Compound	System	Functional	Remark	Isotropic part of the ²⁹Si hyperfine tensor [MHz]	Anisotropic ²⁹Si hyperfine constant b (A∥ = a + 2b) [MHz]
Si	tin–nitrogen defect pair (Sn(Si)–N(i)), charge 0, spin 1/2, about Cs symmetry, nucleus: Si with 1 N at 1.73 Å and 3 Si at 2.29 to 2.65 Å, with the most spin	DD-PBE0 on HSE06 geometries	sensitive to the k-mesh; the isotropic part lacks core polarization	-151	-37.4